Computed values

BaAuN (C2/m, monoclinic) by r2SCAN+rVV10 → average QTAIM charge of Ba 1.39 e, average QTAIM charge of Au -0.70 e, average QTAIM charge of N -0.69 e
CrIr4CuGa2 (P4/mmm, tetragonal) by r²SCAN → average QTAIM charge of Cr 1.13 e, average QTAIM charge of Ir -0.78 e, average QTAIM charge of Cu 0.33 e, average QTAIM charge of Ga 0.83 e